{"compound": "Os2Ga5Si", "space_group": "Pnnm", "system": "(111) surface", "method": "RPBE", "remark": "on (111), nearest to Os", "barrier to splitting gaseous H2 in RPBE [eV]": 0.04}
{"compound": "tetragonal ScTi3C3N(001) surface", "space_group": "P4/nmm, tetragonal", "method": "RPBE", "remark": "on (001), next to N and Sc", "barrier to splitting gaseous H2 in RPBE [eV]": 0.86, "transition-state energy for splitting H2 in RPBE [eV]": 0.86, "energy of H2's fragments side by side in RPBE [eV]": 0.82}
{"compound": "cubic Li3Rh4AgCd4Sn4(110) surface", "space_group": "P-43m, cubic", "method": "RPBE", "remark": "on the LiRh2AgCd2Sn2 side of (110), nearest to Rh", "barrier to splitting gaseous H2 in RPBE [eV]": 0.19}
{"compound": "tetragonal Ba3SiO5(100) surface", "space_group": "I4/mcm, tetragonal", "method": "RPBE", "remark": "on (100), next to Ba and O", "barrier to splitting gaseous H2 in RPBE [eV]": 0.23, "transition-state energy for splitting H2 in RPBE [eV]": 0.23, "energy of H2's fragments side by side in RPBE [eV]": -0.06}
{"compound": "rhombohedral Hf3Cd4B4(0001) surface", "space_group": "R-3m, rhombohedral", "method": "RPBE", "remark": "on (0001), nearest to Cd", "barrier to splitting gaseous H2 in RPBE [eV]": 1.80, "transition-state energy for splitting H2 in RPBE [eV]": 1.80}
{"compound": "monoclinic Ni3Ge2Si(100) surface", "space_group": "P2_1/c, monoclinic", "method": "RPBE", "remark": "on (100), next to Ni", "barrier to splitting gaseous H2 in RPBE [eV]": 0.67, "transition-state energy for splitting H2 in RPBE [eV]": 0.67}
{"compound": "rhombohedral Ni3SnGe(0001) surface", "space_group": "R-3m, rhombohedral", "method": "RPBE", "remark": "on (0001), next to Ni", "barrier to splitting gaseous H2 in RPBE [eV]": 0.52, "transition-state energy for splitting H2 in RPBE [eV]": 0.52, "energy of H2's fragments side by side in RPBE [eV]": -0.31}
{"compound": "rhombohedral Pd3Cu2(0001) surface", "space_group": "R-3m, rhombohedral", "method": "RPBE", "remark": "on (0001), next to Pd", "barrier to splitting gaseous H2 in RPBE [eV]": 0.30, "transition-state energy for splitting H2 in RPBE [eV]": 0.30, "energy of H2's fragments side by side in RPBE [eV]": -0.60}